| compound | system | functional | remark | energetically favored charge state with the Fermi level at the top of the valence band of amorphous La$_2$O$_3$ [e] | most stable charge state when E$_F$ lies at the CBM of a-La$_2$O$_3$ [e] |
|---|---|---|---|---|---|
| interstitial H near the interface of amorphous La2O3 on amorphous SiO2 | 4.0 Å into the amorphous La2O3 from interface 1, bonded to 1 O at charge +2, bonded to 2 La at charge -1 | HSE06 hybrid DFT | one site in one model; shallow levels aren't counted; its depth differs with its charge | 2 | -1 |